Simulation summary

h-BN-like Al0.75Sc0.25N with 8.33% Ga substitution on the cation sublattice, layers constrained to be planar, film constrained in plane to the (0001) net of the wurtzite phase, equibiaxial strain -1%, alloy modeled by one Al32Sc12Ga4N48 SQS / HSE06 on r²SCAN+rVV10 geometries (remark: not checked against measurements) / energy difference from the wurtzite film, E − E_film(wurtzite): 379.7 meV per formula unit
h-BN-like AlN with 33.3% Sc substitution on the cation sublattice, layers constrained to be planar, film constrained in plane to the (0001) net of the wurtzite phase, equibiaxial strain +3%, alloy modeled by one Al32Sc16N48 SQS / HSE06 on r²SCAN+rVV10 geometries (remark: not checked against measurements) / energy difference from the wurtzite film, E − E_film(wurtzite): 65.5 meV per formula unit